Simulation summary

hafnium orthosilicate (space group I41/amd, #141), silicon–nitrogen defect pair (Si_Hf–N_O), charge 0, spin 1/2, about Cs symmetry, nucleus: O with 1 Si at 1.63 Å and 2 Hf at 2.12 to 2.28 Å, 2.92 Å from the atom with the most spin, mean of 2 alike by HSE06 → principal component of A(¹⁷O) with the smallest absolute value 0.85 MHz, ¹⁷O HFC principal value A_ii (second largest in magnitude) 0.94 MHz, ¹⁷O A-tensor eigenvalue of largest magnitude -4.81 MHz, core-polarization contribution to the ¹⁷O isotropic hyperfine coupling constant 1.29 MHz
the reaction MoCp(CO)(NO)* → Mo(CO)(NO)* + (Cp)* on Mo(111) by r2SCAN+rVV10//rev-vdW-DF2 (remark: this method puts whole depositions too far uphill) → reaction energy with each species adsorbed separately -0.09 eV
the reaction Hf(NH3)Cl* → Hf(NH2)Cl* + H* on Hf/N-terminated HfN(100) by harmonic transition-state theory on optB88-vdW//rev-vdW-DF2 (remark: the same calculation in rev-vdW-DF2 missed its lab check on barriers; the barrier may be too low, as DFT didn't follow the whole path) → log10 k_fwd (s⁻¹) at 200 °C 10.7, log10 k_fwd (s⁻¹) at 300 °C 11.0, log10 k_fwd (s⁻¹) at 400 °C 11.1, lg(k_rev/s⁻¹) at 300 °C, site-normalised, unit coverages -6.1
a-In-Ga-O (cation ratio In:Ga = 2:1), O atom (neighbours Ga at 1.84 Å (which has 4 O), Ga at 1.86 Å (5 O), In at 2.05 Å (6 O); 3.53 Å from the defect) at an O vacancy with one H 4.3 Å away (charge -1; as H on metal; the missing O was bonded to 2 In and 1 Ga; the metals nearest to the vacant site are In at 1.8 Å, In at 2.0 Å, In at 2.2 Å, In at 2.3 Å and In at 3.8 Å) by r2SCAN ΔSCF (remark: not checked against measurements; a learned potential made the glass; it may ionize in a larger cell; metals trap two of the electrons, and in HSE06 such forms are almost never as stable as charge +1; without the cell's charged background, about 0.2 eV higher per unit of positive charge) → XPS chemical shift ΔE_b of the O 1s level relative to its mean in the defect-free film -0.48 eV
amorphous In-Ga-Zn-O (In:Ga:Zn = 1:1:4), Zn atom (bonded to 4 O; 3.37 Å from the defect) at an O vacancy (charge +2; the missing O was bonded to 2 In and 2 Zn; nearest metals Zn at 2.2 Å, Zn at 2.2 Å, Ga at 2.7 Å, In at 2.8 Å and In at 2.9 Å) by r2SCAN (remark: such values missed their lab check; a learned potential made the glass) → ⁶⁷Zn C_Q 37.2 MHz, quadrupolar asymmetry 0.47
diamond(100)-(2×1), with one H on each dimer atom, etch step (*C)2(*CH)CH + H(g) → (*C)2CH2 + *CH• (H• breaking the C-C dimer bond), 1.01 nm² cell by r2SCAN+rVV10 → C-H separation at the saddle point (bond formed in the reaction) 1.58 Å, C-C distance at the transition state, a bond that the reaction breaks 2.02 Å, lower bound on ν‡, the imaginary frequency at the saddle point 1526 cm⁻¹
h-boron nitride, vacancy–oxygen defect pair (Vac_B–O_N), at the measured lattice, charge 0, spin 1, about C2v symmetry, nucleus: B with 3 N at 1.40 to 1.45 Å, 1.4 Å from the atom with the most spin, mean of 2 alike by HSE06 → nuclear quadrupole coupling constant of ¹¹B 3.48 MHz, η_EFG 0.18, atomic spin population (Voronoi partitioning) 0.006 electrons, s-orbital spin population in the atom's PAW sphere -0.002 electrons, p-orbital spin population in the atom's PAW sphere -0.002 electrons
CuAl2 (space group I4/mcm), C16 structure, in tension along [001], other stresses relaxed by r2SCAN → energy relative to the unstrained structure at 1% tensile strain 0.8 meV atom⁻¹, energy relative to the unstrained structure at 2.5% tensile strain 4.6 meV atom⁻¹, energy relative to the unstrained structure at 5% tensile strain 16.7 meV atom⁻¹, energy relative to the unstrained structure at 5.6% tensile strain 20.5 meV atom⁻¹, energy relative to the unstrained structure at 6.2% tensile strain 24.4 meV atom⁻¹, energy relative to the unstrained structure at 6.9% tensile strain 28.3 meV atom⁻¹